Computed values

Cu₃Mo₂Ni₃ (P6̄m2) / PET-OMat-S (machine-learned potential) / E_f: 0.21 eV/atom
Ag₂Ni₂W (C2/m) / AM05 (remark: doubtful: it includes the strain energy of another functional's geometry) / E_f: 0.33 eV/atom